DFT results

Formula, Symmetry, Method, Energy of formation [eV per atom]
La2MgN3, "Immm, #71", HSE06 hybrid DFT, -0.79
K2CdTiO4, "I-4, #82", DFT (PBEsol), -2.09